First-principles data

| Compound | Space group | System | Method | Result |
|---|---|---|---|---|
| trigonal WSTe | #164 | (0001)-plane biaxial strain: -2.25% | SevenNet-0+D3(BJ) (machine-learned potential) | atomic volume 19.6 Å³/atom |
| cubic TiGeSi4N8 | #216 | - | PBEsol | G_Hill 170.7 GPa; VRH-averaged elastic modulus E 424.2 GPa; C11 425.7 GPa; C12 198.6 GPa; C44 224.4 GPa |